Computed values

Calculations on Ba3WInP4 (space group #11) with r2SCAN meta-GGA yield a net spin moment of 0.00 Bohr magnetons per atom.
Calculations on MgInO2 (space group Pmmn) with r2SCAN meta-GGA yield a net spin moment of 0.00 Bohr magnetons per atom.